## BaSn$_{3}$S$_{4}$ (Pm)
derived from AFQMC on cohesion (with the RPA's size correction) results
correlation part of the cohesive energy: 1.84 eV atom⁻¹

## GaSiO$_{3}$ (P$\bar{3}$1m)
derived from AFQMC on cohesion (with the RPA's size correction) results
correlation part of the cohesive energy: 1.95 eV atom⁻¹